We ran r²SCAN+rVV10 on the band of the Si-O stretch of OH bonded to Hf and Si (one mode per cell) at the reacting site after the step O-H* + HfCl4 → O-HfCl3* + HCl on Si(100)-(2×1), with one OH and one H on each dimer, and every OH on the same side of the row (1.2 nm² cell) (remark: the product may have lower forms) and found that its avg. bond length (stretching bonds) is 1.721 angstrom and its Cartesian harmonic force constant k coupling the two atoms along their bond is 16.2 eV/Å². When the band of the antisymmetric N-C stretch of CH3 bonded to N (mixed with the rock of CH3 bonded to N; skeletal bend at HfH bonded to five C, N and O; one mode per cell) at the reacting site after the step O-Hf(C5H5)(NMe2)2* → O-HfH(C5H5)(NMe2)* + MeN=CH2 (earlier: HfCp(NMe2)3 binds at O-H and loses NMe2 as HNMe2) on α-cristobalite SiO2(101) with 4.9 single silanols per nm² (1.6 nm² cell) is calculated with DFT-PBEsol (remark: the product may have lower forms), the avg. bond length (stretching bonds) is 1.446 angstrom.